Calculated properties

bare (010) surface of NiSi (space group Pnma, b < a and b < c), surface Si atom (bonded to 4 Ni and Si, and to O of the adsorbate; 0.1 Å above the adsorbate-free surface's top heavy atom) beside adsorbed atomic O, adsorbed at an areal density of 0.89/nm² by PBEsol ΔSCF on r²SCAN+rVV10 geometries (remark: its lab check passed, but had no case like this; the thin slab distorts; the surface is metastable, as it has a lower form; a bond of the surface opens) => binding energy of the Si 2p3/2 photoemission line (zero at the Fermi level, calibrated using one measured line) 100.04 eV, Si 2p3/2 core-level shift with respect to the substrate line 0.28 eV